Computed values

Compound & Case & Method & Remark & log₁₀(k1/s⁻¹), forward step, per site with θ = 1 for each adsorbed reactant, T = 200 °C & log₁₀(k1/s⁻¹), forward step, per site with θ = 1 for each adsorbed reactant, T = 300 °C & log₁₀(k1/s⁻¹), forward step, per site with θ = 1 for each adsorbed reactant, T = 400 °C & 300 °C reverse rate constant per site at unit coverages, log10(k/s⁻¹) \\
\hline
reaction Ru(dmpd)2* + O* → Ru(dmpd)* + CH3C(CH2)CHC(CH2)(CH3)O* on Ru(10-15) & dmpd: 2,4-dimethylpentadienyl & harmonic transition-state theory on RPBE//rev-vdW-DF2 & a much lower path may exist; only an estimate, as no saddle converged & -9.6 & -5.3 & -2.3 & -12.2 \\
CH* + O* → OH* + C* on the Mo(321) surface & - & harmonic transition-state theory on r2SCAN+rVV10//rev-vdW-DF2 & the same calculation in rev-vdW-DF2 missed its lab check on barriers & -0.1 & 2.2 & 3.8 & 7.6 \\